Simulation summary

scission of surface-bound CH₂C(O)CHNCHO into surface-bound OCHNCHCO and CH₂ on Cu(111) was studied in RPBE//rev-vdW-DF2 (remark: not checked against measurements), where its reaction energy (each species adsorbed separately) equals 1.31 eV.

A surface Ru atom (bonded to 2 H and 9 Ru, and to C of the adsorbate; 0.2 Å above the adsorbate-free surface's top heavy atom) beside reacted hexafluorobutadiene (turned into C4HF6 (with H from the slab, on Ru)) on Ru(0001), with a full layer of H in fcc hollows (coverage 0.99 per nm²) was studied in r²SCAN on r²SCAN+rVV10 geometries (remark: other products may be lower), where its Bader charge of Ru (ground state) equals 0.23 e and its Bader charge of Ru (with the core hole, counting its charge) equals -0.10 e.

A complex of palladium at a substitutional site and hydrogen at an interstitial site in diamond cubic silicon in Fd3̄m (overall spin moment 0 μB when the defect charge is +1, 1 μB when it is 0) was studied in r²SCAN (remark: such values missed their lab check), where its emission width at 0 K (hole capture at charge 0) equals 0.09 eV.

oxygen vacancy near the a-ZrO₂/a-Al₂O₃ interface (0.9 Å into the amorphous Al2O3 from interface 1, total charge +1, reaction: H in the O vacancy → the vacancy + H on a nearby anion) was studied in HSE06 + transition-state theory with a kT/h prefactor (remark: one path at one site in one model; not checked against measurements), where its log10 of the zero-point-corrected forward rate per second (at 125 °C) equals -25.2 and its log10 of the zero-point-corrected forward rate per second (at 400 °C) equals -9.4.

Within transition-state theory on rev-vdW-DF2//r²SCAN+rVV10, the reaction [C2H3O2]* + TiCl4 → Cl* + [C2H3O2]TiCl3* at a full inhibitor layer of acetic acid (bound by AcOH → C2H3O2* + ½ H2; 5.6 per nm²) on TiN (100), bare (1.78 nm² surface unit cell, gas-phase pressure of 10 Pa) (remark: not checked against measurements; an unconfirmed saddle; with estimated vibrations) is found to have a log10 of the reverse rate constant in s⁻¹ (250 °C) of 11.4.

An In atom (neighbours O at 2.15, 2.16, 2.25, 2.34 and 2.42 Å; H at 1.79 Å; nearest metal Zn at 3.06 Å; 1.79 Å from the defect) at an O vacancy holding one H (charge -1; as H on metal; the missing O was bonded to 1 In, 1 Ga and 1 Zn; nearest metals In at 1.8 Å, Zn at 1.9 Å, Ga at 2.1 Å, In at 2.7 Å and In at 3.5 Å) in amorphous InGaZnO₄ was studied in r²SCAN ΔSCF (remark: not checked against measurements; a learned potential made the glass; it may ionize in a larger cell; metals trap two of the electrons, and in HSE06 such forms are almost never as stable as charge +1; without the cell's charged background, about 0.2 eV higher per unit of positive charge), where its core-level In 3d binding-energy shift (relative to its element's mean in the defect-free film) equals -0.28 eV.

Within LDA, w-GaN:La with La at 8.33% of cation sites ((0001)-oriented film at -1% biaxial strain, single Ga₄₄La₄N₄₈ special quasirandom structure, lowest unconstrained polarization-switching path found for 48 formula units) (remark: not checked against measurements) is found to have a switching barrier of 89.1 meV per formula unit.

Ru-site Cu in amorphous Ru₇₀Ta₃₀ (averaged over sites) was studied in RPBE on r²SCAN geometries (remark: not checked against measurements; a learned potential made the glass; sites were chosen for an easy hop of the host's atom), where its binding energy to a neighbouring Ru vacancy (positive if they attract) equals 0.11 eV and its barrier to hop into a neighbouring Ru vacancy equals 0.25 eV.